Calculated properties

formula	system	method	remark	nuclear quadrupole coupling constant C_Q of ¹⁷O [MHz]
a-InGaZnO (In:Ga:Zn = 4:1:1)	O atom (bonded to 2 In, 1 Ga and 1 Zn; 3.35 Å from the defect) at interstitial H (charge +1; as a hydroxyl; nearest metals Ga at 2.7 Å, Ga at 2.7 Å, In at 2.8 Å, In at 2.8 Å and In at 3.0 Å)	HSE06 on r²SCAN geometries	such values missed their lab check; a learned potential made the glass	2.02
amorphous oxide of Ga and Zn in the atomic ratio 2:1	O atom (bonded to 1 Ga and 2 Zn at 1.80 to 1.92 Å), quenched structure 6, no defects	HSE06 on r²SCAN geometries	such values missed their lab check; a learned potential made the glass	5.91